octafluorocyclobutane adsorbed on bare Ti(0001), coverage 0.84 per nm², intact | r²SCAN+rVV10 (remark: the slab's magnetism is unchecked; the slab's magnetism is probably much exaggerated; at best metastable, as a reacted form is lower in r2SCAN+rVV10) | work function change upon adsorption -0.16 eV | unsigned net spin moment of the adsorbate by Hirshfeld population analysis 0.16 μB
TiN(001)/a-Ta<sub>2</sub>O<sub>5</sub>/TiN(001) stack with 5.2 extra O atoms per nm², O atom (bonded to 2 Ta at 1.92 to 2.08 Å and 1 Ti at 2.59 Å; 2.4 Å into the amorphous Ta2O5 from the electrode's outer plane) in a stack | r²SCAN ΔSCF (remark: atoms' shifts narrowly missed their lab check; one small model of the interface; the oxide's binding energies are probably too high) | binding energy of the oxygen 1s core level from the Fermi energy, calibrated using one experimental line 530.56 eV
c-Si, zinc substitutional next to a gallium substitutional, in its lowest form at each charge | DD-r²SCAN | relaxation volume ΔV<sub>rel</sub> of the 0 charge state 7.4 Å^3 | biaxial strain coefficient of the defect formation energy ((001) plane, tensile positive), lowest value over all orientations, charge state 0 -88 meV/% | biaxial strain coefficient of the defect formation energy ((001) plane, tensile positive), highest value over all orientations, charge state 0 -43 meV/% | rate of change of the formation energy with uniaxial-stress tensile strain along [110], q = 0, lowest value over orientations -102 meV/% | dE_f/dε for uniaxial stress ∥ [110] (ε > 0 in tension, q = 0, max. over orientations) 20 meV/%
the gas-phase reaction SiH3(NMe2) → SiH2(NMe2) + H | a collision-limit estimate on PBE0-D3(BJ) (remark: not checked against measurements) | log₁₀ of the upper-bound high-pressure-limit rate coefficient in s⁻¹ at 200 °C -22.0 | log₁₀ of the upper-bound high-pressure-limit rate coefficient in s⁻¹ at 300 °C -15.3 | log₁₀ of the upper-bound high-pressure-limit rate coefficient in s⁻¹ at 400 °C -10.5